Calculated properties

Calculations on tetragonal BiRhSr2N (P4/mmm) with r2SCAN+rVV10 yield a Fermi-level density of states of 0.51 per eV per atom.
With r2SCAN meta-GGA, we obtain for Rb3PdF6 (P21/c) a closest Pd–F contact distance of 1.96 Å and a closest Rb–F contact distance of 2.67 Å.
Calculations on tetragonal TlCl2 (I41/a) with r2SCAN+rVV10 yield a stiffness coefficient c16 of -4.0 GPa.
Calculations on orthorhombic Al8Mg3La3 (Immm) with r2SCAN meta-GGA yield a 400–700 nm absorption cross section per volume of a sphere in water in the small-particle limit of 12 μm²/μm³ and a 700–1350 nm absorption cross section per volume of a sphere in water in the small-particle limit of 4.1 μm²/μm³.
Calculations on tetragonal SnAu2 (I4/mmm) with r2SCAN meta-GGA (remark: metallic, and in good metals electrons carry most of the heat) yield an electronic thermal conductivity at 300 K from the Wiedemann–Franz law (PBEsol) of 62 W m⁻¹ K⁻¹, a K/G of 4.68, a compressional wave velocity of 2.95 km/s, a shear wave velocity of 1.20 km/s, a mean sound velocity vm of 1.36 km/s, a θ_Debye of 149 K and a κph,min of 0.40 W m⁻¹ K⁻¹.
With r2SCAN+rVV10, we obtain for monoclinic Sr5Li2Cl12 (C2/m) a formation energy relative to the convex hull of 51 meV/atom, a cohesive energy of 4.22 eV atom⁻¹ and a ρ_calc of 2.85 g/cm³.
Calculations on tetragonal Ga4Ir2Rh (I4/mmm) with r2SCAN meta-GGA yield a mean Bader effective charge QB of Rh of -0.70 e, a mean Bader effective charge QB of Ir of -1.06 e and a mean Bader effective charge QB of Ga of 0.71 e.
Calculations on Ba3PdAg3 (C2/m) with r2SCAN meta-GGA yield an enthalpy of formation of -0.3 eV atom⁻¹.
Calculations on monoclinic UCs2O2Se2 (C2/m) with r2SCAN+rVV10 yield a Bader volume averaged over Cs sites of 37.2 Å^3, a Bader volume averaged over U sites of 17.3 Å^3, a Bader volume averaged over O sites of 16.8 Å^3 and a Bader volume averaged over Se sites of 39.2 Å^3.
With r2SCAN meta-GGA, we obtain for tetragonal Os4CeB4 (P42/n) a logarithmic derivative of the magnetic moment with respect to volume of 7.90 and a bulk modulus B of 268 GPa.
With r2SCAN meta-GGA, we obtain for monoclinic Cu4Rh3Zr2 (C2/m) a nearest-neighbour Cu–Cu distance of 2.61 Å, a nearest-neighbour Rh–Rh distance of 2.64 Å, a closest Zr–Rh contact distance of 2.64 Å and a closest Rh–Cu contact distance of 2.66 Å.
With HSE06 hybrid DFT, we obtain for AcHF4 (Cmcm) a theoretical VBM–CBM gap of 9.3 eV.
With r2SCAN meta-GGA, we obtain for triclinic Zr3Lu4O12 (P1) a closest Zr–O contact distance of 2.06 Å and a closest Lu–O contact distance of 2.16 Å.
Calculations on monoclinic Sn4Mg7Sr3 (C2/m) with r2SCAN meta-GGA yield a cell volume per atom of 27 Å³/atom.
With r2SCAN meta-GGA, we obtain for cubic Au2Sc6ON (Fm-3m) a Fermi-level density of states of 0.91 per eV per atom.
Calculations on monoclinic Cd2K2Te2Se (C2/m) with r2SCAN+rVV10 yield a Bader volume averaged over K sites of 23.6 Å^3, a Bader volume averaged over Cd sites of 23.1 Å^3, a Bader volume averaged over Te sites of 52.2 Å^3 and a Bader volume averaged over Se sites of 39.8 Å^3.
With r2SCAN meta-GGA, we obtain for tetragonal CuPtCo (P4/nmm) a nearest-neighbour Co–Co distance of 2.47 Å, a nearest-neighbour Cu–Cu distance of 2.50 Å and a closest Co–Pt contact distance of 2.62 Å.
With r2SCAN+rVV10, we obtain for Rb2KTlBr6 (P21/c) a theoretical lowest direct bandgap of 2.29 eV and a theoretical E_gap with SO coupling of 2.11 eV.
Calculations on tetragonal SnAg2Ca5 (I4/mcm) with r2SCAN meta-GGA yield an intensity reflection coefficient at 450 nm of 49 %, an intensity reflection coefficient at 550 nm of 59 %, an intensity reflection coefficient at 633 nm of 61 % and an intensity reflection coefficient at 650 nm of 61 %.
Calculations on orthorhombic TaZr3 (Pmmn) with r2SCAN meta-GGA yield an interband ε2 at 3 eV of 18 and an interband ε2 at 5 eV of 11.
Calculations on BaSr2CaTe4 (P2/m) with r2SCAN+rVV10 yield a stiffness coefficient c11 of 64.3 GPa, a stiffness coefficient c12 of 18.7 GPa, a stiffness coefficient c13 of 26.1 GPa, a stiffness coefficient c22 of 64.3 GPa, a stiffness coefficient c23 of 26.2 GPa and a stiffness coefficient c33 of 57.6 GPa.
With r2SCAN+rVV10, we obtain for triclinic C22H22CoN8O6S2 (P-1) a S quadrupolar coupling magnitude of 1.61 MHz and a S NQR frequency ν_NQR (highest line) of 0.883 MHz.
With r2SCAN meta-GGA, we obtain for Ag6ZrF12 (R-3) a Bader volume averaged over Ag sites of 18.4 Å^3, a Bader volume averaged over Zr sites of 9.8 Å^3 and a Bader volume averaged over F sites of 14.2 Å^3.
Calculations on tetragonal Pd12NiFe3 (P4/mmm) with r2SCAN meta-GGA yield a plasma frequency ωp of 5.31 eV, a square root of the mean-square Fermi velocity of 4.86 ×10⁵ m/s, a resistivity–mean free path product (ρλ) of 12.0 ×10⁻¹⁶ Ω m², a smallest intraband plasma frequency of 5.25 eV, a highest plasma frequency ωp in any direction of 5.34 eV and a ρ0λ along the best axis of 11.1 ×10⁻¹⁶ Ω m².